Q: What does HSE06 on r2SCAN geometries give for a Ga atom (bonded to 4 O; 3.80 Å from the defect) at interstitial H (charge +1; as a hydroxyl; nearest metals Zn at 2.3 Å, Ga at 2.4 Å, Zn at 2.8 Å, Ga at 3.0 Å and Ga at 3.1 Å) in amorphous oxide of Ga and Zn in the atomic ratio 2:1 (remark: such values missed their lab check; a learned potential made the glass)?
A: The ⁷¹Ga NMR quadrupolar coupling parameter C_Q is -21.4 MHz.

Task: estimate the HSE06 on r2SCAN geometries result for a Ga atom (bonded to 5 O at 1.84 to 2.15 Å) in amorphous Ga2O3 (defect-free, quenched sample 6) (remark: such values missed their lab check; a learned potential made the glass).
Answer: ⁷¹Ga NMR quadrupolar coupling parameter C_Q -21.7 MHz

Q: What does LAK on r2SCAN geometries give for a Ga atom (bonded to 5 O; to 4 O without the defect; 2.37 Å from the defect) at interstitial H (charge -1; as a hydroxyl; nearest metals Ga at 2.4 Å, Ga at 2.7 Å, In at 2.7 Å, Ga at 2.8 Å and In at 3.2 Å) in amorphous oxide of In and Ga in the atomic ratio 1:5 (remark: such values missed their lab check; a learned potential made the glass; it may ionize in a larger cell; metals trap two of the electrons, and in HSE06 such forms are almost never as stable as charge +1; the sign means little, as η is near 1)?
A: The ⁷¹Ga NMR quadrupolar coupling parameter C_Q is 16.9 MHz.

Q: What does HSE06 on r2SCAN geometries give for a Ga atom (bonded to 4 O and 1 H; to 4 O without the defect; 1.78 Å from the defect) at an O vacancy holding one H (charge -1; as H on metal; the missing O was bonded to 2 Ga and 1 Zn; nearest metals Ga at 1.4 Å, Ga at 1.8 Å, Zn at 2.8 Å, Ga at 3.2 Å and Ga at 3.3 Å) in amorphous oxide of Ga and Zn in the atomic ratio 5:1 (remark: such values missed their lab check; a learned potential made the glass; metals trap two of the electrons)?
A: The ⁷¹Ga NMR quadrupolar coupling parameter C_Q is 21.8 MHz.

Task: estimate the LAK on r2SCAN geometries result for a Ga atom (bonded to 5 O; 3.29 Å from the defect) at interstitial H (charge -1; as H on metal; nearest metals Ga at 1.7 Å, In at 1.9 Å, Ga at 3.0 Å, Ga at 3.3 Å and In at 3.3 Å) in amorphous oxide of In and Ga in the atomic ratio 1:2 (remark: such values missed their lab check; a learned potential made the glass; usually not the lowest form at this charge).
Answer: ⁷¹Ga NMR quadrupolar coupling parameter C_Q 19.3 MHz

Task: estimate the HSE06 on r2SCAN geometries result for a Ga atom (bonded to 4 O; 3.37 Å from the defect) at interstitial H (charge +1; as a hydroxyl; nearest metals Zn at 2.4 Å, Zn at 2.4 Å, Zn at 2.6 Å, Ga at 2.7 Å and Zn at 2.7 Å) in amorphous oxide of Ga and Zn in the atomic ratio 1:1 (remark: such values missed their lab check; a learned potential made the glass; includes a lasting rearrangement of the glass).
Answer: ⁷¹Ga NMR quadrupolar coupling parameter C_Q -5.8 MHz